Q: What does r2SCAN+rVV10//rev-vdW-DF2 give for Al(C2H5)Cl2 adsorbed on Al/Co-terminated CoAl(110) (remark: the same calculation in rev-vdW-DF2 missed its lab check on binding energies; some starts fell apart, so it may be short-lived; the slab's lower magnetic state isn't used)?
A: The ΔG_ads (harmonic approximation, 200 °C, 10 Pa) is -0.67 eV, the ΔG_ads (harmonic approximation, 300 °C, 10 Pa) is -0.40 eV and the ΔG_ads (harmonic approximation, 400 °C, 10 Pa) is -0.14 eV.

Task: estimate the optB88-vdW//rev-vdW-DF2 result for NO adsorbed on Rh(111) (remark: the same calculation in rev-vdW-DF2 missed its lab check on binding energies).
Answer: ΔG_ads (harmonic approximation, 200 °C, 10 Pa) -1.36 eV, ΔG_ads (harmonic approximation, 300 °C, 10 Pa) -1.10 eV and ΔG_ads (harmonic approximation, 400 °C, 10 Pa) -0.86 eV

Q: What does optB88-vdW//rev-vdW-DF2 give for CH3CHCH2/Mo(321) (remark: the same calculation in rev-vdW-DF2 missed its lab check on binding energies)?
A: The ΔG_ads (harmonic approximation, 200 °C, 10 Pa) is -0.41 eV, the ΔG_ads (harmonic approximation, 300 °C, 10 Pa) is -0.14 eV and the ΔG_ads (harmonic approximation, 400 °C, 10 Pa) is 0.12 eV.

Q: What does r2SCAN+rVV10//rev-vdW-DF2 give for adsorbed SiH4 on Si-terminated CoSi2(111) (remark: the same calculation in rev-vdW-DF2 missed its lab check on binding energies; an adsorbed state has a lower form, perhaps behind a barrier)?
A: The ΔG_ads (harmonic approximation, 200 °C, 10 Pa) is 0.72 eV, the ΔG_ads (harmonic approximation, 300 °C, 10 Pa) is 0.90 eV and the ΔG_ads (harmonic approximation, 400 °C, 10 Pa) is 1.08 eV.